First-principles data

Task: estimate the PBEsol on r2SCAN geometries result for K on Pd's site in amorphous Pd80Si20 (mean over sites) (remark: not checked against measurements; a learned potential made the glass; some hops differ from the host atom's; only 1 site gave a value; sites were chosen for an easy hop of the host's atom).
Answer: Eb(solute–V_Pd), neighbouring pair, positive for attraction 1.20 eV

Q: What does PBEsol on r2SCAN geometries give for Si at an Pd site in a-Pd80Si20 (averaged over the different sites) (remark: not checked against measurements; a learned potential made the glass; some hops differ from the host atom's; only 2 sites gave a value; sites were chosen for an easy hop of the host's atom)?
A: The Eb(solute–V_Pd), neighbouring pair, positive for attraction is 0.52 eV.